## (112̄0)-oriented AgIn surface (P6̄m2, No. 187), 11.1 Å film
vdW-DF-cx results
E_vac − E_F: 3.89 eV

## palladium ditelluride (PdTe₂) (Pa3̄, No. 205), (111)-oriented surface, 7.6 Å film
HSE06 results
E_vac − E_F: 4.88 eV